DFT results

[r²SCAN] scheelite SrWO4, Ir replacing W (IrW), on 1 of 4 sublattice sites: total spin magnetic moment of the cell = 1 μ_B, largest local spin magnetic moment μ_spin = 0.447 μ_B
[r²SCAN] TaNbFe2B2 in Amm2: mean density of states in a window of roughly ±0.4 eV centred on EF = 0.340 states/eV per atom, DOS spin polarization near EF = -14.93 %, largest local spin magnetic moment μ_spin = 2.623 μ_B